Computed values

| compound | symmetry | system | method | result |
|---|---|---|---|---|
| MoLaN₃ | #26 | ε = +1.6% along [010], all other strain components zero | r2SCAN+SOC | calculated Eg^dir 1.666 eV |
| ordered Hg₀.₇₅Zn₀.₂₅S₀.₂₅Te₀.₇₅ | #160 | (112̄0)-plane biaxial strain: -1.2% | MVS | calculated Eg^dir 1.305 eV |
| KScO2 | P63/mmc | - | r²SCAN | calculated Eg^dir 4.794 eV |
| TaCuN₂ | #166 | - | PBEsol | calculated Eg^dir 0.509 eV |
| BiCaPO₆ | #149 | - | PBEsol | calculated Eg^dir 1.760 eV |
| ordered In₀.₅Ga₀.₅S₀.₂₅Te₀.₇₅ | #156 | (0001)-plane biaxial strain: +1.5% | HSE06+D3(BJ) | calculated Eg^dir 0.724 eV; strain energy per atom 3.327 meV per atom; mean in-plane normal stress in the tension-positive convention 1.291 GPa |
| CdLi₂GeBr₆ | #146 | - | HSE06 | calculated Eg^dir 3.639 eV |
| InScK₂O₄ | #10 | - | PBEsol | calculated Eg^dir 3.098 eV |
| Al₂InBP₄ | #160 | - | r²SCAN | calculated Eg^dir 0.366 eV |
| ordered Mg₀.₅Zn₀.₅Se | #156 | - | SCAN | calculated Eg^dir 2.171 eV |
| ordered Cs₁.₅K₀.₅S | #115 | - | HSE06 | calculated Eg^dir 2.890 eV |
| BiSrBS₄ | #12 | - | r²SCAN | calculated Eg^dir 2.210 eV |
| ordered Ge₀.₂₅Si₀.₇₅O₂ | #65 | - | PBEsol0 | calculated Eg^dir 6.877 eV |
| Al₅C₃N | #186 | - | evGW0@r2SCAN | calculated Eg^dir 2.562 eV |
| CrCu₂S₄ | #111 | +2% biaxial (001) strain at constant perpendicular cell length | HSE06 | calculated Eg^dir 1.361 eV |
| HgCdBeSe₃ | #156 | - | HSE03 | calculated Eg^dir 1.071 eV |